Computed values

At the r²SCAN level, the yttrium hafnium nickel phosphide YHfNi2P2 in #194 shows a calculated band gap of 0.00 eV.
According to r²SCAN, HfV4Mn5 intermetallic in #123 has a mean interband ε2 from 800 to 2500 nm of 31.
According to r²SCAN, CaNb6Sn6 in P6/mmm has a quadrupole coupling size (Nb) of 86.5 MHz and a highest NQR line (Nb) of 13.5 MHz.
According to r2SCAN+rVV10, NiAu2(CN)8·8H2O in P-1 has an elastic constant (C11) of 21.8 GPa, an elastic constant (C12) of 13.8 GPa, an elastic constant (C13) of 18.3 GPa, an elastic constant (C22) of 26.9 GPa, an elastic constant (C23) of 17.9 GPa and an elastic constant (C33) of 79.2 GPa.
According to r2SCAN+rVV10, the barium magnesium gold antimonide Ba2MgAu3Sb4 in #115 has a field gradient Vzz (Ba) of 3.26 ×10²¹ V/m², a field gradient's asymmetry (Ba) of 0.25, a quadrupole coupling size (Ba) of 18.6 MHz, a highest NQR line (Ba) of 9.39 MHz, a field gradient Vzz (Mg) of -0.54 ×10²¹ V/m² and a field gradient's asymmetry (Mg) of 0.00.
According to r2SCAN+rVV10, Na2TlInCl6 in R3 has a hole mass (in the ab plane) of 4.9 m_e and a hole mass (along c) of 3.5 m_e.
According to r²SCAN, the lithium barium samarium sulfide LiBaSmS3 in #62 has a formation energy of -2.24 eV/atom.
At the r2SCAN+rVV10 level, the beryllium tin bromide BeSn2Br6 in #15 shows a formation energy of -0.88 eV/atom.
According to r2SCAN+rVV10, Hg5Te4S in #160 has a shear modulus of 12.0 GPa, a Young's modulus of 33.0 GPa, a Poisson ratio of 0.38, a density of 7.81 g/cm³, a hydrostatic bulk modulus of 44.9 GPa and a universal anisotropy index of 2.0.
At the r²SCAN level, Hf7SiO16 in #2 shows a bulk modulus of 164 GPa.
At the r2SCAN shifted to the HSE06 gap level, the rubidium tin oxide Rb2SnO2 in #19 shows a refractive index at 589 nm (along a) of 1.98, a refractive index at 589 nm (along b) of 2.07 and a refractive index at 589 nm (along c) of 1.98.
At the r²SCAN level, InTi4AsN2 in #187 shows a states at the Fermi level of 0.47 per eV per atom.
At the r2SCAN shifted to the HSE06 gap level, IrSbS in Pca21 shows a refractive index at long wavelengths of 3.61, an electronic permittivity of 13.0, a refractive index at 589 nm of 4.17, a birefringence at long wavelengths of 0.010, a birefringence at 589 nm of 0.025 and an onset of direct absorption at 1 per μm of 2.34 eV.
According to r²SCAN, Sr3PdIn3 in C2/m has a nearest neighbours (Pd–In) of 2.73 Å, a nearest neighbours (In–In) of 3.08 Å, a nearest neighbours (Sr–Pd) of 3.31 Å and a nearest neighbours (Sr–In) of 3.42 Å.
At the r2SCAN+U level, the strontium calcium copper oxide SrCaCuO3 in #12 shows an energy above hull of 9 meV/atom and a density of 4.93 g/cm³.
According to r²SCAN, the scandium osmium germanide Sc4Os7Ge6 in #229 has a mean Bader basin volume (Sc) of 10.0 Å³, a mean Bader basin volume (Os) of 19.3 Å³ and a mean Bader basin volume (Ge) of 15.6 Å³.